DFT results

LAK on r2SCAN+rVV10 geometries gives 2H-MoSe2 (P63/mmc) with 6.25% of the Se atoms replaced by As (2.0×10²¹ cm⁻³) (neutral dopants periodically arranged in the layered bulk, cell fixed to the undoped r2SCAN+rVV10 one, spin-orbit interaction omitted) (remark: the same calculation in HSE06 missed its lab check) a calculated carrier-induced bandgap shift at matched hole density (undoped host, uniform neutralising background) of 0.002 eV.

PBE0-D3(BJ)/SMD//B3LYP-D4 predicts that Si-O bond breaking by F⁻(aq) in SiO2 modeled as a Si(OH)3-OSiH3 cluster (associative pathway, 2 additional explicit waters, etchant concentration 1 mol/L) (remark: this method missed its lab check) has a relative Gibbs energy of the pre-reactive complex (25 °C, separated reactants as zero) of -7.2 kJ mol⁻¹, a Gibbs free energy of the first transition state (Si-F bond formation) relative to the separated reactants at 25 °C of 28.2 kJ mol⁻¹, a ΔG of the adduct intermediate with respect to the separate reactants at 25 °C of 14.4 kJ mol⁻¹, a ΔG_TS2 relative to the free reactants (Si-O breaking, T = 25 °C) of 44.1 kJ mol⁻¹ and a product-complex free energy at 25 °C, referenced to the free reactants of 7.2 kJ mol⁻¹.